First-principles data

* one I atom filling a single Ti vacancy 1.1 Å beneath the Si/Ti-terminated (0001) facet of Ti$_{5}$Si$_{3}$: rev-vdW-DF2 (remark: metastable, as a structure with a displaced host atom lies over 1 eV lower) h_I above the clean-surface top atomic plane -0.69 Å, off-site displacement of I 0.44 Å, nearest-neighbor I–Si distance 2.76 Å, nearest-neighbor I–Ti distance 2.84 Å, Bader net atomic charge Q(I) -0.51 e, Δr$_{max}$ (host atoms) 0.39 Å
* one iodine atom incorporated in MnP-type RhSi at the silicon lattice site 2.6 Å below the (011) surface terminated by silicon, crystal axes b, a, c in order of increasing length: rev-vdW-DF2 h_I above the clean-surface top atomic plane -2.34 Å, off-site displacement of I 0.22 Å, nearest-neighbor I–Rh distance 2.57 Å, nearest-neighbor I–Si distance 2.94 Å, Bader net atomic charge Q(I) 0.31 e, Δr$_{max}$ (host atoms) 0.54 Å
* single iodine atom substituted into the iridium lattice 1.8 Å beneath the (100) face, I does not stay on-site when relaxed: rev-vdW-DF2 (remark: the real surface reconstructs, unlike this one; metastable, as the impurity lies over 1 eV lower away from the site) h_I above the clean-surface top atomic plane -0.86 Å, off-site displacement of I 0.96 Å, nearest-neighbor I–Ir distance 2.53 Å, Bader net atomic charge Q(I) 0.53 e, Δr$_{max}$ (host atoms) 0.43 Å
* I_Si in the topmost plane of tetragonal MoSi$_{2}$(112) (Si termination), I does not stay on-site when relaxed: rev-vdW-DF2 h_I above the clean-surface top atomic plane 1.42 Å, off-site displacement of I 1.82 Å, nearest-neighbor I–Mo distance 2.80 Å, Bader net atomic charge Q(I) -0.38 e, Δr$_{max}$ (host atoms) 0.16 Å
* substitutional I at the Si site 0.4 Å below the Sc-terminated ScSi(010) surface, axes c < a < b, I relaxes off the site: rev-vdW-DF2 (remark: run without spin, though it may be magnetic) h_I above the clean-surface top atomic plane 1.70 Å, off-site displacement of I 2.09 Å, nearest-neighbor I–Sc distance 3.15 Å, Bader net atomic charge Q(I) -0.79 e, Δr$_{max}$ (host atoms) 0.09 Å